Simulation summary

Task: estimate the DFT-r2SCAN result for MoGe [Cmcm] (on the lattice of MoSi).
Answer: electron-phonon resistivity at 300 K 21 micro-ohm cm

Task: estimate the BLYP result for SrCaCl2Br2 [P-1] (remark: doubtful: it includes the strain energy of another functional's geometry).
Answer: enthalpy of formation -2.4 eV per atom

Q: What does DFT-HSE06 give for InAl₂AsBi₂ [P3m1] (on the lattice of InAl2AsSb2)?
A: The near-Fermi-level density of states (DOS, window half-width ≈ 0.2 eV) is 0.039 states/eV per atom.

Q: What does r²SCAN+D3(BJ)-ATM give for monoclinic Cu₂GeS₃ (-0.75% biaxial strain in the (001) plane)?
A: The ΔE vs. the undeformed cell is 1.108 meV per atom and the mean in-plane stress (negative in compression) is -1.323 GPa.

Task: estimate the DFT-PBEsol result for CrFeCoSi [F4̄3m].
Answer: cell length a 5.545 Å, mass per unit volume 7.592 g cm⁻³ and average distance from each atom to its closest neighbor 2.401 Å

Q: What does r²SCAN-L give for Ga₃P₂As [P3m1] (-3% biaxial strain in the (0001) plane)?
A: The atomic volume is 20 Å³ per atom.

Task: estimate the OFR2 result for B2 ScIr.
Answer: theoretical bandgap 0.0 eV

Task: estimate the rVV10 result for TiSn₂Se₆ [C2/m].
Answer: wavenumber of the lowest-lying optical phonon at the Brillouin zone centre (negative if imaginary) -92.50 cm⁻¹